Simulation summary

Formula	Symmetry	System	Functional	Remark	Result
Nb5CN4	I4/m	(110) surface, 19.7 Å film	GGA-PBE	-	DOS near E<sub>F</sub> (about ±0.2 eV) 0.394 states/eV per atom
triclinic HfSiC<sub>2</sub>	P1, no. 1	phosphorus replacing carbon (site 6 of 8), sublattice concentration 1/16	GGA-PBEsol	-	energy of substitution -0.30 eV
MgZn3O4	Pmm2	P substituting for O (next to 1 Mg and 3 Zn), 1 in 16	r2SCAN+D4	-	calculated HOMO-LUMO energy gap ΔE<sub>HL</sub> 0.470 eV
Sb4S3Te3	Cm	neutral H interstitial, 30-atom cell, from the pure elements	LDA	doubtful: it includes the strain energy of another functional's geometry	formation energy 0.91 eV
trigonal WNbSe<sub>3</sub>Te	P3m1, no. 156	neutral antisite tungsten on the selenium sublattice (site 1 of 3), 24-atom cell, μ<sub>i</sub> = μ<sub>i</sub>(pure element)	GGA-PBE	doubtful: it includes the strain energy of another functional's geometry	formation energy 5.29 eV
monoclinic scandium tantalate	C2/m, no. 12	-	MACE-MPA-0 (machine-learned potential)	-	bulk elastic modulus 159 GPa
3R-MoS2	R3m	sheet, 5 layers	LDA	-	cleaving energy 0.38 J/m²
Ba4Zr3PbO12	Im-3m	-	SevenNet-0 (machine-learned potential)	-	bulk elastic modulus 136 GPa